Calculated properties

crystal; case; method; remark; ¹¹⁵In C_Q [MHz]
low-density amorphous InGaZnO₄ (4.75 g/cm³); In atom (bonded to 4 O at 2.03 to 2.08 Å), no defects, quench #6; HSE06 on r²SCAN geometries; "such values missed their lab check, which had only other elements; a learned potential made the glass; the sign means little, as η is near 1"; -107